DFT-PBEsol run on GaMgPt₂ (P4/mmm, tetragonal) finished: bulk modulus K = 161 GPa
DFT-PBEsol run on YLaS₂ (P4/mmm, tetragonal) finished: bulk modulus K = 95 GPa
PET-MAD-S 1.6 (machine-learned potential) run on V₃C₂Si (P6₃/mmc, hexagonal) finished: bulk modulus K = 213 GPa
SevenNet-0 (machine-learned potential) run on In₂BeSiN₄ (I-42m, tetragonal) finished: bulk modulus K = 149 GPa
DFT-PBEsol run on AlBNAs (Pmm2, orthorhombic) finished: bulk modulus K = 140 GPa
GAM run on MoV₄Zr (F-43m, cubic) finished: bulk modulus K = 172 GPa
SevenNet-0+D3(BJ) (machine-learned potential) run on Sr6GeO8 (Fm-3m) finished: bulk modulus K = 93 GPa
MACE-MPA-0 (machine-learned potential) run on Ga₂Ce₆ON (Fm-3m, cubic) finished: bulk modulus K = 71 GPa